Computed values

HSE06 predicts that a Hg_Al center in corundum (aluminium oxide) (charge +1, spin 1, about C3 symmetry, nucleus: O with 4 Al at 1.86 to 1.98 Å, 4.74 Å from the atom with the most spin, mean of 3 alike) has a N_p↑ − N_p↓ in the atom's PAW sphere of 0.021 electrons. HSE06 gives Ge on Al's site next to a vacancy of Al in wurtzite AlN (P63mc) (charge 0, spin 1, about C1 symmetry, nucleus: N with 3 Al at 1.87 to 1.88 Å, with the most spin) a N_p↑ − N_p↓ in the atom's PAW sphere of 0.508 electrons. HSE06 predicts that the S_O-Lu_Hf associate in m-hafnium dioxide (charge 0, spin 1/2, on the O site with 3 Hf at a mean 2.08 Å, about C1 symmetry, nucleus: O with 3 Hf at 2.12 to 2.24 Å and 1 Lu at 2.29 Å, 2.89 Å from the atom with the most spin) (remark: this charge is never the stable one) has a N_p↑ − N_p↓ in the atom's PAW sphere of 0.031 electrons. HSE06 predicts that Os on Zr's site in monoclinic ZrO2 (P21/c) (charge -1, spin 1/2, about C1 symmetry, nucleus: O with 3 Zr at 2.09 to 2.15 Å, 2.74 Å from the atom with the most spin) has a N_p↑ − N_p↓ in the atom's PAW sphere of 0.028 electrons. HSE06 gives the P_Si-B_Si associate in zircon-type hafnium(IV) silicate (charge -1, spin 1/2, about C1 symmetry, nucleus: O with 1 P at 1.68 Å and 2 Hf at 2.11 to 2.18 Å, 1.68 Å from the atom with the most spin) (remark: this charge is never the stable one) a N_p↑ − N_p↓ in the atom's PAW sphere of 0.123 electrons. HSE06 gives a Bi_Ti center in anatase titanium(IV) oxide (#141) (charge 0, spin 1/2, about D2d symmetry, nucleus: O with 2 Ti at 1.89 to 1.96 Å and 1 Bi at 2.11 Å, 2.11 Å from the atom with the most spin, mean of 4 alike) (remark: this charge is never the stable one) a N_p↑ − N_p↓ in the atom's PAW sphere of 0.067 electrons.